Calculated properties

an O vacancy whose neighbors include 2 N in place of 2 O, near the interface of a-HfO<sub>2</sub> on a-InGa<sub>3</sub>Zn<sub>2</sub>O<sub>8</sub> (0.2 Å into the amorphous HfO2 from interface 1) was studied in r²SCAN (remark: one site in one model; a metastable level in HSE06; the glass itself may hold the carrier; a lower electronic state wasn't relaxed; a nearby site is lower; a lower state of another sort isn't counted; includes a wider rearrangement of the stack; the same calculation in HSE06 missed its lab check), where its (+5/+4) charge transition level above the a-InGa<sub>3</sub>Zn<sub>2</sub>O<sub>8</sub> VBM equals 0.65 eV. Within r²SCAN, interstitial In near the interface of amorphous Al2O3 on amorphous InGa3Zn2O8 (2.8 Å into the amorphous InGa3Zn2O8 from interface 1, bonded to 6 O at charge +3, bonded to 1 Ga + 3 O at charge +1) (remark: one site in one model; one charge is only metastable; the glass itself may hold the carrier; includes a wider rearrangement of the stack; not converged with the cell's size; the same calculation in HSE06 missed its lab check) is found to have a (+3/+2) charge transition level above the a-InGa<sub>3</sub>Zn<sub>2</sub>O<sub>8</sub> VBM of 1.99 eV and a (+3/+1) charge transition level above the a-InGa<sub>3</sub>Zn<sub>2</sub>O<sub>8</sub> VBM of 1.84 eV.